Q: What does r2SCAN meta-GGA give for tetragonal Cu2SrO2 (I41/amd)?
A: The energy of formation is -1.55 eV/atom.

Q: What does HISS give for orthorhombic Al4AgNiCo2 (Pmm2) (remark: doubtful)?
A: The volume is 13.0 Å³/atom.

Task: estimate the DFT (PBEsol) result for AgAlSe2 (Pna21) (on the lattice of AgAlS2) (remark: doubtful: a control may not isolate what it is meant to, or may not be quite as described).
Answer: hole mass (harmonic mean over directions) 0.664 m_e

Task: estimate the GLLB-SC result for cubic krypton (Fm-3m) (pressure: 2 GPa).
Answer: mean electron mass 0.44 m_e
Measurements on Kr (solid, Fm-3m) at ambient pressure find an electron mass of 0.5 m_e (from Wannier series of methyl iodide impurity, impurity absorption spectra).

Task: estimate the HSE06 hybrid DFT result for orthorhombic Hg2Mn2MgTe5 (Imm2).
Answer: net moment 1.00 μB/atom

Task: estimate the MS2 result for tetragonal In2CS (I-42d).
Answer: volume 20.6 Å³/atom

Task: estimate the DFT-LDA result for YCuGeS3 (P21/m).
Answer: mean electron mass 0.99 m_e

Q: What does OFR2 give for monoclinic SbTeSe4 (C2/m) (C2/m configuration)?
A: The density of states within about 0.4 eV of the Fermi level is 0.377 states/eV per atom.

Q: What does DFT-LDA give for tetragonal Al4Ni2PtIr (I4mm)?
A: The energy of formation is -0.82 eV/atom.

Q: What does r2SCAN meta-GGA give for orthorhombic AlNb3Hf2N6 (Amm2)?
A: The density is 9.637 g/cm³, the mean distance to the nearest neighbour is 2.180 Å, the lattice constant a is 5.427 Å, the lattice constant b is 3.000 Å, the lattice constant c is 15.81 Å and the mean distance from the Al site to its 6 nearest neighbours is 2.145 Å.

Task: estimate the r2SCAN meta-GGA result for alpha-rhombohedral boron (ε_[11-20] = +0.8%, uniaxial) (remark: doubtful: two programs disagree under PBEsol).
Answer: mean electron mass 0.63 m_e
Measurements on unstrained B (β-rhombohedral, R-3m) find an electron mass of 4.5 m_e.

Task: estimate the r2SCAN meta-GGA result for monoclinic AlGa2InP2N2 (P2) (+2% strain along the [010] axis, no transverse cell relaxation).
Answer: mean distance to the nearest neighbour 2.117 Å, shortest distance from P to its first shell of neighbours 2.308 Å and longest distance from P to its first shell of neighbours 2.444 Å